When the (0001) surface plane of Rh3 Ti1 (space group P63/mmc, no. 194) (10.8 Å slab) is calculated with rev-vdW-DF2, the DOS within ~0.2 eV of E_F is 0.944 states/eV per atom.
We ran vdW-DF on the (0001) surface of Ir2Rh (space group P-3m1) (19.8 Å film) and found that its DOS within ~0.2 eV of E_F is 1.341 states/eV per atom.
We ran r²SCAN+SOC on the (10-10) surface plane of Pd1 Pt2 Zn3 Zr3 (space group P-62m, no. 189) (12.4 Å slab) and found that its DOS within ~0.2 eV of E_F is 0.656 states/eV per atom.
When NbCo2Cu (space group Fm-3m) is calculated with DFT (PBEsol), the DOS within ~0.2 eV of E_F is 0.379 states/eV per atom, the Fermi velocity averaged over the Fermi surface is 3.481 10⁵ m/s, the arithmetic mean of the Voigt and Reuss shear moduli is 57.56 GPa, the Young's modulus (Voigt–Reuss–Hill average) is 159.5 GPa, the c11 is 250.8 GPa and the c12 is 223.6 GPa.
We ran hybrid DFT (HSE06) on the (010) surface plane of C1 Hf2 N2 Nb2 (space group Imm2, no. 44) (11.1 Å slab) and found that its DOS within ~0.2 eV of E_F is 0.269 states/eV per atom.
When the (11-20) surface plane of Al5 Co2 Ni1 Ru2 (space group R-3m, no. 166) (8.2 Å slab) is calculated with DFT-LDA, the DOS within ~0.2 eV of E_F is 0.726 states/eV per atom.
We ran LDA (VWN) on a nanosheet of Co1 Pt1 Se4 (space group P2/m, no. 10) (1-layer-thick film) and found that its DOS within ~0.2 eV of E_F is 0.828 states/eV per atom.
We ran hybrid DFT (HSE06) on the (10-11) surface plane of In2 Se6 Ta3 (space group R32, no. 155) (10.1 Å slab) and found that its DOS within ~0.2 eV of E_F is 0.335 states/eV per atom.